Simulation summary

La4Ti3O12 in R-3
functional: r2SCAN
remark: without LO-TO splitting
highest phonon wavenumber at q = 0 (without LO–TO splitting): 756 cm⁻¹

Ni4Si3P in Pm
functional: r2SCAN
magnetic moment: 0.00 μB/atom